First-principles data

Zr₄AlC₂Bi in P-6m2 by r²SCAN -> Bi 6s orbital occupancy per atom 1.7, EF-referenced center of mass of the occupied Bi 6s partial DOS -11.82 eV, Bi 6p orbital occupancy per atom 3.4, EF-referenced center of mass of the occupied Bi 6p partial DOS -3.72 eV
AlGaZnS₄ in I-4 by GW (G₀W₀@r²SCAN) -> calculated band gap 4.61 eV
SrSbF₇ in P-1 by r²SCAN -> n-type DOS effective mass 0.93 m₀, Nc at 300 K 2.3e+19 cm^-3, energy separation to the next conduction band 0.81 eV, effective hole mass 3.4 m₀, hole density-of-states effective mass 10 m₀, 300 K effective density of valence-band states NV 8.5e+20 cm^-3
Al₃Ni₄Ti₂ in P-3m1 by r²SCAN -> ε2 at 0.5 eV excluding the intraband (Drude) term 54, ε2 at 0.75 eV excluding the intraband (Drude) term 40, ε2 at 1 eV excluding the intraband (Drude) term 28, ε2 at 1.25 eV excluding the intraband (Drude) term 20, ε2 at 1.5 eV excluding the intraband (Drude) term 15, ε2 at 2 eV excluding the intraband (Drude) term 19
Au₂PdBa₈ in C2/m by r²SCAN -> DOS at the Fermi level 0.98 per eV per atom
Hf₃AsN in Cmcm by r²SCAN -> 400–700 nm absorption cross section per volume of a sphere in water in the small-particle limit 16 μm²/μm³, 700–1350 nm absorption cross section per volume of a sphere in water in the small-particle limit 4.6 μm²/μm³
LaKS₂ in R-3m by r²SCAN+rVV10 -> electron mass m* in the basal (ab) plane 0.69 m₀, electron effective mass along [001] 0.70 m₀
WK₃Rb₂O₆ in C2/m by r²SCAN -> W–O nearest-neighbor distance 1.93 Å, K–O nearest-neighbor distance 2.62 Å, Rb–O nearest-neighbor distance 2.79 Å
Ta₂AmRa₃O₉ in P-3m1 by HSE06 -> calculated band gap 0.51 eV
Ir₂RhSr₂ in Immm by r²SCAN -> ρλ figure of merit along the worst transport axis 168 ×10⁻¹⁶ Ω m²
AlTaZr₂B₈ in P6/mmm by r²SCAN -> DOS at the Fermi level 0.19 per eV per atom
BiIn₂Zn in P4/mmm by r²SCAN+rVV10 -> 400–700 nm absorption cross section per volume of a sphere in water in the small-particle limit 4.2 μm²/μm³, 700–1350 nm absorption cross section per volume of a sphere in water in the small-particle limit 1.1 μm²/μm³
Mg₃O₂H₂F₄ in Pnnm by r²SCAN -> hole effective mass along the b axis 3.7 m₀, a-axis hole mass mh,a 7.9 m₀
PdRh₄Ti₅ in Pmmm by r²SCAN -> d(log moment)/d(log volume) 4.00, bulk modulus (K) 189 GPa
Li₂Si₂O₅ in Ccc2 by r²SCAN -> hydrostatic pressure coefficient of the energy gap 48.6 meV/GPa, calculated change in band gap per unit volumetric strain -3.96 eV, calculated volume deformation potential of the minimum direct band gap -3.88 eV, bulk modulus (K) 81.4 GPa
V₂Cu₂BaO₈ in I-42d by r²SCAN -> stiffness matrix element C11 102 GPa, stiffness matrix element C12 36.6 GPa, stiffness matrix element C13 46.1 GPa, stiffness matrix element C33 145 GPa, stiffness matrix element C44 48.5 GPa, stiffness matrix element C66 28.9 GPa